First-principles data

| compound | space group | method | result |
|---|---|---|---|
| SrMg5Ag2 | Immm | r²SCAN | interband contribution to ε2 at 0.5 eV 106; interband contribution to ε2 at 0.75 eV 55; interband contribution to ε2 at 1 eV 25; interband contribution to ε2 at 1.25 eV 16; interband contribution to ε2 at 1.5 eV 14; interband contribution to ε2 at 2 eV 9.6 |
| Ru2GaB | Cmcm, orthorhombic | r²SCAN | resistivity × MFP, worst axis 20.1 ×10⁻¹⁶ Ω m² |
| orthorhombic perovskite samarium orthoferrite | - | r2SCAN+U | mh* (∥ b) 1.8 m_e; hole effective mass along a 1.9 m_e; hole effective mass along the c axis 2.0 m_e |
| Ba2MgGa2As4 | C2/m, monoclinic | r2SCAN+rVV10 | G 27.7 GPa; E-modulus 70.1 GPa; Poisson's ratio 0.26; volumetric mass density 5.36 g/cm^3; bulk modulus under hydrostatic loading 48.2 GPa; universal anisotropy index A^U 0.62 |